Crystal  Symmetry  Case  Theory  Result
ZnBe2Te3  Cc  -  r²SCAN  centre of the most intense infrared absorption band 427 cm⁻¹; integrated IR intensity (strongest peak) 429 km/mol; total integrated IR intensity 1856 km/mol; highest infrared-active longitudinal optical mode frequency 475 cm⁻¹
Cs3ZnH5  #140  conduction electrons  r²SCAN + SOC  thermoelectric power (TEP) at 600 K with doping of 1e+18 per cubic centimetre -659 μV K⁻¹; thermoelectric power (TEP) at 600 K with doping of 1e+19 per cubic centimetre -461 μV K⁻¹; thermoelectric power (TEP) at 600 K with doping of 1e+20 per cubic centimetre -266 μV K⁻¹; thermoelectric power (TEP) at 600 K with doping of 1e+21 per cubic centimetre -99 μV K⁻¹
CdZnTe2  #8  -  HSE06  high-frequency relative permittivity 7.09; optical index n 2.66; n_max − n_min 0.032; electronic zero-frequency reflectivity R(0) 0.206; optical polarizability 20.0 Å³ per formula unit
Sr3PbNiO6  #167  -  r²SCAN+U and HSE06  static dielectric constant ε0 13.5
L12 CrPt3  Pm-3m  -  PBEsol  electronic mean free path λ at T = 300 K weighted by contribution to the current 4.0 nm; current spin polarisation magnitude abs(P) 0.0 %
SrSe2O5  #2  -  r²SCAN  vibrational free energy at 50 K 62 meV atom⁻¹; vibrational free energy at 100 K 59 meV atom⁻¹; vibrational free energy at 200 K 46 meV atom⁻¹; vibrational free energy at 298 K 25 meV atom⁻¹; vibrational free energy at 600 K -77 meV atom⁻¹; vibrational free energy at 1000 K -267 meV atom⁻¹
hexagonal Y2O2S  P-3m1  -  r²SCAN  Y RMS displacement per axis at 0 K 0.034 Å; O RMS displacement per axis at 0 K 0.054 Å; S RMS displacement per axis at 0 K 0.048 Å
Tm2O2S  P-3m1  at 300 K  r²SCAN  lattice thermal conductivity κL in the a direction 18 W m⁻¹ K⁻¹; b-axis lattice thermal conductivity 18 W m⁻¹ K⁻¹; phonon thermal conductivity parallel to c 12 W m⁻¹ K⁻¹